{"compound": "H6 Rb1 Sb1", "space_group": "No. 47", "system": "pressurized to 2.5 GPa", "method": "r2SCAN+D3(BJ)", "density of states within about 0.2 eV of the Fermi energy [states/eV per atom]": 0.092}